Crystal	System	Theory	Remark	Result
near-interface Si dangling bond backbonded to 2 Si + 1 O, SiO2 on Si(001), model 3	0.7 Å into the Si from interface 2, total charge -1, reaction: Si-H + H in a bond of the channel → bare Si + H2	r2SCAN + harmonic transition-state theory	one path at one site in one model; the bonds that change differ from those named; more than one step, with one saddle converged; only H's modes are counted; no tunnelling; the same calculation in HSE06 missed its lab check	kf,H/kf,D at 125 °C 3.3; kf,H/kf,D at 400 °C 2.1
C dangling bond back-bonded to three C atoms near the SiO2/diamond(111) interface	0.7 Å into the diamond from interface 2, total charge 0, reaction: C• + H2 → C-H + H	r2SCAN + harmonic transition-state theory	one path at one site in one model; only H's modes are counted; no tunnelling; not checked against measurements	kf,H/kf,D at 125 °C 2.9; kf,H/kf,D at 400 °C 2.3; kinetic isotope effect on the reverse rate constant, kH/kD, at 125 °C 2.4; kinetic isotope effect on the reverse rate constant, kH/kD, at 400 °C 1.9
O vacancy near the interface of SiO2 on Si0.75Ge0.25(001) strained to Si	2.0 Å into the amorphous SiO2 from interface 1, total charge 0, reaction: Si-Si + HCl → Si-Cl + H-Si	r2SCAN + harmonic transition-state theory	one path at one site in one model; may include a change elsewhere in the stack; only H's modes are counted; no tunnelling; not checked against measurements	kf,H/kf,D at 125 °C 2.5; kf,H/kf,D at 400 °C 1.9; kinetic isotope effect on the reverse rate constant, kH/kD, at 125 °C 2.7; kinetic isotope effect on the reverse rate constant, kH/kD, at 400 °C 1.9
O vacancy near the interface of SiO2 on the polar faces of GaN	1.1 Å into the amorphous SiO2 from interface 2, the N face, (000-1), of GaN against SiO2, total charge +1, reaction: Si-H-Si → Si-Si + H on a nearby anion	r2SCAN + harmonic transition-state theory	one path at one site in one model; only H's modes are counted; no tunnelling; not checked against measurements	kf,H/kf,D at 125 °C 1.9; kf,H/kf,D at 400 °C 1.6; kinetic isotope effect on the reverse rate constant, kH/kD, at 125 °C 3.6; kinetic isotope effect on the reverse rate constant, kH/kD, at 400 °C 2.3